Calculations on Pd₄W₃V₅ (No. 107) (I4mm order with 33% unlike pairs) with PET-OMat-S (machine-learned potential) yield an energy relative to the I4mm ordering with 50% unlike pairs of -33.16 meV atom⁻¹.